Computed values

[a dielectric-dependent hybrid+SOC] BaₓPb₁₋ₓSnO₃ (x = 0.5)–SrZrO₃ heterointerface, coherently strained to (001)-oriented Ba₀.₅Pb₀.₅SnO₃: hole barrier from Ba₀.₅Pb₀.₅SnO₃ into SrZrO₃ = 0.371 eV, computed bandgap of Ba₀.₅Pb₀.₅SnO₃ = 3.025 eV, computed bandgap of SrZrO₃ = 5.927 eV
[HSE06+SOC] ZnₓCd₁₋ₓTe (x = 0.9375)–GaSb heterointerface, coherently strained to (110)-oriented GaSb: hole barrier from Zn₀.₉₃₇₅Cd₀.₀₆₂₅Te into GaSb = -0.777 eV, computed bandgap of Zn₀.₉₃₇₅Cd₀.₀₆₂₅Te = 1.912 eV, computed bandgap of GaSb = 0.593 eV
[a dielectric-dependent hybrid+SOC] BaZrO₃–BaZrₓTi₁₋ₓO₃ (x = 0.5) heterointerface, coherently strained to (001)-oriented BaZrO₃: hole barrier from BaZrO₃ into BaZr₀.₅Ti₀.₅O₃ = -0.392 eV, computed bandgap of BaZrO₃ = 5.163 eV, computed bandgap of BaZr₀.₅Ti₀.₅O₃ = 3.887 eV
[HSE06+SOC] ZnSe₁₋ₓTeₓ (x = 0.25)–In₀.₅₆₂₅Ga₀.₄₃₇₅As₀.₃₇₅P₀.₆₂₅ heterointerface, coherently strained to (110)-oriented Ge: hole barrier from ZnSe₀.₇₅Te₀.₂₅ into In₀.₅₆₂₅Ga₀.₄₃₇₅As₀.₃₇₅P₀.₆₂₅ = -0.331 eV, computed bandgap of ZnSe₀.₇₅Te₀.₂₅ = 1.953 eV, computed bandgap of In₀.₅₆₂₅Ga₀.₄₃₇₅As₀.₃₇₅P₀.₆₂₅ = 1.382 eV
[a dielectric-dependent hybrid+SOC] YAlₓLu₁₋ₓO₃ (x = 0.25)–SrₓPb₁₋ₓTiO₃ (x = 0.5) heterointerface, coherently strained to (001)-oriented NdScO₃: hole barrier from YAl₀.₂₅Lu₀.₇₅O₃ into Sr₀.₅Pb₀.₅TiO₃ = -0.653 eV, computed bandgap of YAl₀.₂₅Lu₀.₇₅O₃ = 6.266 eV, computed bandgap of Sr₀.₅Pb₀.₅TiO₃ = 2.633 eV
[a dielectric-dependent hybrid+SOC] BaTiO₃–KₓAg₁₋ₓSbO₃ (x = 0.5) heterointerface, coherently strained to (001)-oriented SrTiO₃: hole barrier from BaTiO₃ into K₀.₅Ag₀.₅SbO₃ = -0.104 eV, computed bandgap of BaTiO₃ = 3.203 eV, computed bandgap of K₀.₅Ag₀.₅SbO₃ = 1.165 eV
[HSE06+SOC] Zn0.3125Cd0.6875Se0.875Te0.125/InP on InP(110): hole barrier from Zn₀.₃₁₂₅Cd₀.₆₈₇₅Se₀.₈₇₅Te₀.₁₂₅ into InP = -0.094 eV, computed bandgap of Zn₀.₃₁₂₅Cd₀.₆₈₇₅Se₀.₈₇₅Te₀.₁₂₅ = 1.375 eV, computed bandgap of InP = 1.384 eV
[a dielectric-dependent hybrid+SOC] BiScₓY₁₋ₓO₃ (x = 0.5)–La₀.₅Bi₀.₅Sc₀.₅Y₀.₅O₃ heterointerface, coherently strained to (001)-oriented BiSc₀.₅Y₀.₅O₃: hole barrier from BiSc₀.₅Y₀.₅O₃ into La₀.₅Bi₀.₅Sc₀.₅Y₀.₅O₃ = 0.140 eV, computed bandgap of BiSc₀.₅Y₀.₅O₃ = 3.568 eV, computed bandgap of La₀.₅Bi₀.₅Sc₀.₅Y₀.₅O₃ = 3.985 eV
[a dielectric-dependent hybrid+SOC] β-(AlₓIn₁₋ₓ)₂O₃ (x = 0.75)–β-(AlₓGa₁₋ₓ)₂O₃ (x = 0.375) heterointerface, coherently strained to (2̄01)-oriented β-Al₀.₇₅Ga₁.₂₅O₃ (remark: this method failed a lab check: barrier for holes): hole barrier from β-Al₁.₅In₀.₅O₃ into β-Al₀.₇₅Ga₁.₂₅O₃ = 0.160 eV
[HSE06+SOC] Si₁₋ₓGeₓ (x = 0.96875)–In₀.₃₁₂₅Al₀.₁₈₇₅Ga₀.₅P heterointerface, coherently strained to (110)-oriented Ge: hole barrier from Si₀.₀₃₁₂₅Ge₀.₉₆₈₇₅ into In₀.₃₁₂₅Al₀.₁₈₇₅Ga₀.₅P = 1.111 eV, computed bandgap of Si₀.₀₃₁₂₅Ge₀.₉₆₈₇₅ = 0.724 eV, computed bandgap of In₀.₃₁₂₅Al₀.₁₈₇₅Ga₀.₅P = 2.205 eV
[HSE06+SOC] AlN–AlₓGa₁₋ₓN (x = 0.375) heterointerface, coherently strained to (0001)-oriented AlN (remark: this method failed a lab check: barrier for holes): hole barrier from AlN into Al₀.₃₇₅Ga₀.₆₂₅N = -0.533 eV
[a dielectric-dependent hybrid+SOC] Sr₀.₅Pb₀.₅Sn₀.₇₅Ti₀.₂₅O₃–KNbO₃ heterointerface, coherently strained to (001)-oriented Sr₀.₅Pb₀.₅Sn₀.₇₅Ti₀.₂₅O₃: hole barrier from Sr₀.₅Pb₀.₅Sn₀.₇₅Ti₀.₂₅O₃ into KNbO₃ = 0.588 eV, computed bandgap of Sr₀.₅Pb₀.₅Sn₀.₇₅Ti₀.₂₅O₃ = 3.965 eV, computed bandgap of KNbO₃ = 2.838 eV
[HSE06+SOC] Ge–In₀.₅Al₀.₅As₀.₁₂₅P₀.₈₇₅ heterointerface, coherently strained to (110)-oriented Ge: hole barrier from Ge into In₀.₅Al₀.₅As₀.₁₂₅P₀.₈₇₅ = 1.189 eV, computed bandgap of Ge = 0.716 eV, computed bandgap of In₀.₅Al₀.₅As₀.₁₂₅P₀.₈₇₅ = 2.061 eV
[a dielectric-dependent hybrid+SOC] β-AlIn0.5Ga0.5O3/β-In0.25Ga1.75O3 on β-Ga2O3(001) (remark: this method failed a lab check: barrier for holes): hole barrier from β-AlIn₀.₅Ga₀.₅O₃ into β-In₀.₂₅Ga₁.₇₅O₃ = 0.005 eV
[HSE06+SOC] InₓGa₁₋ₓSb (x = 0.875)–ZnₓMg₁₋ₓTe (x = 0.125) heterointerface, coherently strained to (110)-oriented In₀.₈₇₅Ga₀.₁₂₅Sb (remark: a layer has next to no gap): hole barrier from In₀.₈₇₅Ga₀.₁₂₅Sb into Zn₀.₁₂₅Mg₀.₈₇₅Te = 1.406 eV, computed bandgap of In₀.₈₇₅Ga₀.₁₂₅Sb = 0.049 eV, computed bandgap of Zn₀.₁₂₅Mg₀.₈₇₅Te = 2.727 eV
[a dielectric-dependent hybrid+SOC] SrHfO₃–LaₓBi₁₋ₓInO₃ (x = 0.5) heterointerface, coherently strained to (001)-oriented La₀.₅Bi₀.₅InO₃: hole barrier from SrHfO₃ into La₀.₅Bi₀.₅InO₃ = -0.969 eV, computed bandgap of SrHfO₃ = 6.425 eV, computed bandgap of La₀.₅Bi₀.₅InO₃ = 3.988 eV
[HSE06+SOC] Cd₀.₂₅Mg₀.₇₅S₀.₃₁₂₅Se₀.₆₈₇₅–In₀.₃₇₅Ga₀.₆₂₅As₀.₈₁₂₅Sb₀.₁₈₇₅ heterointerface, coherently strained to (110)-oriented InP: hole barrier from Cd₀.₂₅Mg₀.₇₅S₀.₃₁₂₅Se₀.₆₈₇₅ into In₀.₃₇₅Ga₀.₆₂₅As₀.₈₁₂₅Sb₀.₁₈₇₅ = -1.909 eV, computed bandgap of Cd₀.₂₅Mg₀.₇₅S₀.₃₁₂₅Se₀.₆₈₇₅ = 3.036 eV, computed bandgap of In₀.₃₇₅Ga₀.₆₂₅As₀.₈₁₂₅Sb₀.₁₈₇₅ = 0.523 eV
[a dielectric-dependent hybrid+SOC] Ca0.5Pb0.5SnO3/LaGaO3 on BaTiO3(001): hole barrier from Ca₀.₅Pb₀.₅SnO₃ into LaGaO₃ = 0.828 eV, computed bandgap of Ca₀.₅Pb₀.₅SnO₃ = 3.377 eV, computed bandgap of LaGaO₃ = 5.449 eV
[a dielectric-dependent hybrid+SOC] SrₓPb₁₋ₓGeO₃ (x = 0.5)–LaGaO₃ heterointerface, coherently strained to (001)-oriented LaGaO₃: hole barrier from Sr₀.₅Pb₀.₅GeO₃ into LaGaO₃ = 0.733 eV, computed bandgap of Sr₀.₅Pb₀.₅GeO₃ = 1.198 eV, computed bandgap of LaGaO₃ = 5.822 eV
[a dielectric-dependent hybrid+SOC] KTaₓNb₁₋ₓO₃ (x = 0.5)–LaGaₓY₁₋ₓO₃ (x = 0.75) heterointerface, coherently strained to (001)-oriented SrTiO₃: hole barrier from KTa₀.₅Nb₀.₅O₃ into LaGa₀.₇₅Y₀.₂₅O₃ = -0.087 eV, computed bandgap of KTa₀.₅Nb₀.₅O₃ = 3.378 eV, computed bandgap of LaGa₀.₇₅Y₀.₂₅O₃ = 6.398 eV
[a dielectric-dependent hybrid+SOC] AgNbO₃–KₓNa₁₋ₓSbO₃ (x = 0.5) heterointerface, coherently strained to (001)-oriented K₀.₅Na₀.₅SbO₃: hole barrier from AgNbO₃ into K₀.₅Na₀.₅SbO₃ = 1.461 eV, computed bandgap of AgNbO₃ = 2.161 eV, computed bandgap of K₀.₅Na₀.₅SbO₃ = 2.577 eV
[a dielectric-dependent hybrid+SOC] PbHfₓSn₁₋ₓO₃ (x = 0.5)–SrₓPb₁₋ₓZrO₃ (x = 0.5) heterointerface, coherently strained to (001)-oriented PbHf₀.₅Sn₀.₅O₃: hole barrier from PbHf₀.₅Sn₀.₅O₃ into Sr₀.₅Pb₀.₅ZrO₃ = -0.274 eV, computed bandgap of PbHf₀.₅Sn₀.₅O₃ = 3.609 eV, computed bandgap of Sr₀.₅Pb₀.₅ZrO₃ = 4.250 eV
[a dielectric-dependent hybrid+SOC] LaScO₃–CaZrO₃ heterointerface, coherently strained to (001)-oriented LaSc₀.₂₅In₀.₇₅O₃: hole barrier from LaScO₃ into CaZrO₃ = 0.476 eV, computed bandgap of LaScO₃ = 6.090 eV, computed bandgap of CaZrO₃ = 5.981 eV
[HSE06+SOC] AlₓGa₁₋ₓN (x = 0.625)–AlₓGa₁₋ₓN (x = 0.75) heterointerface, coherently strained to (0001)-oriented AlN (remark: this method failed a lab check: barrier for holes): hole barrier from Al₀.₆₂₅Ga₀.₃₇₅N into Al₀.₇₅Ga₀.₂₅N = 0.153 eV